Computed values

* Sn at the Σ7 (321)[-111] symmetric tilt grain boundary in bcc Mo, one solute atom per 0.93 nm²: r2SCAN meta-GGA (remark: this method missed its lab check) segregation energy at the most stable site, relative to a substitutional site in bulk Mo (negative = favorable segregation) -0.88 eV